{"formula": "silver indium telluride", "sg": "I-42m, no. 121", "case": "+1% biaxial strain in the (110) plane, other dimensions held", "xc": "PBEsol", "min. optical phonon freq. at Γ (imag. as negative) [cm-1]": 29.30}
{"formula": "Ge4AsP3", "sg": "I4mm", "case": "at 3 GPa", "xc": "r2SCAN", "min. optical phonon freq. at Γ (imag. as negative) [cm-1]": 79.74}
{"formula": "LiAgTa2O6", "sg": "R3", "xc": "PBEsol", "min. optical phonon freq. at Γ (imag. as negative) [cm-1]": 65.36, "average electronic part of the relative permittivity": 5.875, "directionally averaged long-wavelength refractive index": 2.424, "birefringence (ne − no)": -0.013}
{"formula": "CsZn2", "sg": "Imma", "xc": "PBEsol", "min. optical phonon freq. at Γ (imag. as negative) [cm-1]": -44.66}
{"formula": "Na3Ag3Sb2", "sg": "R-3m, no. 166", "xc": "PBEsol", "min. optical phonon freq. at Γ (imag. as negative) [cm-1]": 43.88, "κl,avg (300 K) [W/m-K]": 0.664, "phonon thermal conductivity perpendicular to the c-axis at 300 K [W/m-K]": 0.743, "lattice thermal conductivity κL along c at 300 K [W/m-K]": 0.506, "direction-averaged lattice contribution to the thermal conductivity at 300 K with every element isotopically pure [W/m-K]": 0.665}
{"formula": "GdAgGa2Al", "sg": "I-4m2", "xc": "HSE06", "min. optical phonon freq. at Γ (imag. as negative) [cm-1]": 71.47}
{"formula": "YNiHgGe2", "sg": "I-4m2, no. 119", "case": "+2.25% biaxial strain in the (001) plane", "xc": "PBEsol", "min. optical phonon freq. at Γ (imag. as negative) [cm-1]": -26.44}
{"formula": "CaFe2O4-type strontium indate", "case": "-3% biaxial strain in the (010) plane", "xc": "r2SCAN", "min. optical phonon freq. at Γ (imag. as negative) [cm-1]": 75.91, "average electronic part of the relative permittivity": 4.176, "directionally averaged long-wavelength refractive index": 2.044}
{"formula": "PbB2GeO6", "sg": "R-3, no. 148", "case": "on the lattice of CaB2GeO6", "xc": "PBEsol", "min. optical phonon freq. at Γ (imag. as negative) [cm-1]": 111.1}
{"formula": "LaHf2Cd3In6", "sg": "C2/m, no. 12", "xc": "r2SCAN", "min. optical phonon freq. at Γ (imag. as negative) [cm-1]": 61.07}
{"formula": "In3GaSeS3", "sg": "Pm", "case": "-3% biaxial strain in the (001) plane", "xc": "PET-OMat-S (machine-learned potential)", "min. optical phonon freq. at Γ (imag. as negative) [cm-1]": 30.57}
{"formula": "Rb2PdS2", "sg": "Immm", "xc": "r2SCAN+D3(BJ)", "min. optical phonon freq. at Γ (imag. as negative) [cm-1]": 62.18, "average electronic part of the relative permittivity": 5.141, "directionally averaged long-wavelength refractive index": 2.267}
{"formula": "AsSeCl", "sg": "P3m1, no. 156", "case": "at 3 GPa", "xc": "PET-MAD-S 1.6+D3(BJ) (machine-learned potential)", "min. optical phonon freq. at Γ (imag. as negative) [cm-1]": 114.7}
{"formula": "η-Ti3N2", "xc": "GFN1-xTB (tight binding)", "min. optical phonon freq. at Γ (imag. as negative) [cm-1]": 144.6}
{"formula": "Cd3ZnTe3S", "sg": "Pmm2, no. 25", "case": "+1% uniaxial strain along [001]", "xc": "r2SCAN", "min. optical phonon freq. at Γ (imag. as negative) [cm-1]": 31.26}
{"formula": "TlCdPCl6", "sg": "P312, no. 149", "xc": "r2SCAN", "min. optical phonon freq. at Γ (imag. as negative) [cm-1]": -60.14, "average electronic part of the relative permittivity": 3.779, "directionally averaged long-wavelength refractive index": 1.944, "birefringence (ne − no)": -0.068}
{"formula": "AlB5N6", "sg": "P3m1, no. 156", "case": "at 10 GPa", "xc": "r2SCAN", "min. optical phonon freq. at Γ (imag. as negative) [cm-1]": 161.2, "κl,avg (300 K) [W/m-K]": 259.4, "phonon thermal conductivity perpendicular to the c-axis at 300 K [W/m-K]": 335.8, "direction-averaged lattice contribution to the thermal conductivity at 300 K with every element isotopically pure [W/m-K]": 330.9}
{"formula": "ScPd2Cu", "sg": "I4/mmm, no. 139", "xc": "PBEsol", "min. optical phonon freq. at Γ (imag. as negative) [cm-1]": 126.3, "phonon-induced electrical resistivity parallel to the basal plane at 300 K [micro-ohm cm]": 9.427, "c-axis resistivity due to electron-phonon scattering at 300 K [micro-ohm cm]": 4.979, "e-ph coupling constant": 0.149, "electronic mean free path at T = 300 K [nm]": 19.42}
{"formula": "magnesium metastannate", "sg": "P2_1/m, no. 11", "case": "-0.8% uniaxial strain along [010]", "xc": "PET-OMat-S (machine-learned potential)", "min. optical phonon freq. at Γ (imag. as negative) [cm-1]": 88.27}
{"formula": "SrPtO3", "sg": "P6_3mc, no. 186", "xc": "PBEsol+U", "min. optical phonon freq. at Γ (imag. as negative) [cm-1]": -139.8}
{"formula": "ordered Ga0.5Al0.5N", "sg": "P3m1, no. 156", "xc": "r2SCAN", "min. optical phonon freq. at Γ (imag. as negative) [cm-1]": 193.9, "phonon thermal conductivity perpendicular to the c-axis at 300 K [W/m-K]": 217.2}
{"formula": "Pt2AuHg3", "sg": "P4/mmm", "case": "at 3 GPa", "xc": "BEEF-vdW", "min. optical phonon freq. at Γ (imag. as negative) [cm-1]": 29.13}
{"formula": "TeOCl2", "sg": "Pca2_1, no. 29", "xc": "HSE06+D3(BJ)", "remark": "doubtful: it relaxed to a cell whose proportions differ from the given one's by over 8%", "min. optical phonon freq. at Γ (imag. as negative) [cm-1]": 13.22}
{"formula": "Eu2Fe4AsP3", "sg": "Amm2, no. 38", "xc": "PET-OMat-S (machine-learned potential)", "min. optical phonon freq. at Γ (imag. as negative) [cm-1]": 92.58}
{"formula": "ordered ScSe0.5S0.5", "sg": "R3m, no. 160", "xc": "PBEsol", "min. optical phonon freq. at Γ (imag. as negative) [cm-1]": 170.6}
{"formula": "C15 NbCr2", "case": "+1.5% biaxial strain in the (001) plane", "xc": "MACE-MPA-0 (machine-learned potential)", "min. optical phonon freq. at Γ (imag. as negative) [cm-1]": 140.5}
{"formula": "NaAg2AlF6", "sg": "Fm-3m, no. 225", "xc": "PET-MAD-S 1.6 (machine-learned potential)", "min. optical phonon freq. at Γ (imag. as negative) [cm-1]": -132.7}
{"formula": "hexagonal C40 titanium disilicide", "xc": "LDA", "min. optical phonon freq. at Γ (imag. as negative) [cm-1]": 147.5}
{"formula": "CuAl2Se3Br", "sg": "Cm, no. 8", "xc": "PBEsol", "min. optical phonon freq. at Γ (imag. as negative) [cm-1]": 44.09}
{"formula": "tungsten monosulfide", "sg": "I4_1md, no. 109", "xc": "PET-MAD-S 1.6 (machine-learned potential)", "min. optical phonon freq. at Γ (imag. as negative) [cm-1]": 52.26}
{"formula": "LuScTi4Co6", "sg": "I4/mmm", "case": "at 7.5 GPa", "xc": "PBEsol", "min. optical phonon freq. at Γ (imag. as negative) [cm-1]": 87.01}
{"formula": "ScIrGa2", "sg": "Cmcm, no. 63", "case": "+3% uniaxial strain along [010], other dimensions held", "xc": "PBEsol", "min. optical phonon freq. at Γ (imag. as negative) [cm-1]": 61.40}